| formula | space group | system | functional | result |
|---|---|---|---|---|
| ordered Ta0.5Nb0.5Ir | #123 | -1.6% isotropic strain within the (001) plane | PBEsol | lowest optical phonon at the zone centre (negative if imaginary) 94.26 cm⁻¹ |
| ordered Zr0.5Ti0.5N | #123 | - | r²SCAN | density of states within about 0.2 eV of the Fermi level 0.411 states/eV per atom; mean Fermi velocity 7.434 10⁵ m/s; shear modulus (Hill average) 172.2 GPa; Young's modulus (Hill average) 426.6 GPa; elastic constant C11 498.3 GPa; elastic constant C12 195.8 GPa |